Simulation summary

compound & system & functional & remark & lower limit of log10 of the uptake rate on Cu(111) over that on dried SiO2 (150 °C) & lower limit of log10 of the uptake rate on Cu(111) over that on dried SiO2 (250 °C) & lower limit of log10 of the uptake rate on Cu(111) over that on dried SiO2 (350 °C) & upper limit of log10 of the uptake rate on Cu(111) over that on dried SiO2 (150 °C) & upper limit of log10 of the uptake rate on Cu(111) over that on dried SiO2 (250 °C) & upper limit of log10 of the uptake rate on Cu(111) over that on dried SiO2 (350 °C) \\
\hline
bare Cu(111) versus dried amorphous SiO2, with strained, exposed Si and 1.4 free OH per nm² & initial uptake of methoxo(methyl)bis(methylcyclopentadienyl)hafnium with no inhibitor, precursor gas at 10 Pa & transition-state theory on optB88-vdW//r2SCAN+rVV10 (no better than guessing on published processes) & r2SCAN+rVV10 missed its lab check on sticking probabilities; first steps on ideal surfaces, not a film's selectivity; one patch of a glass that a learned potential made; the limits are for a further step that takes 1 s or no time; the slab has a lower form; this approach missed its lab check on selectivity; uptake on Cu(111) may be too high; uptake on dried SiO2 may be too high & -10.3 & -9.7 & -9.1 & -2.1 & -3.1 & -3.6 \\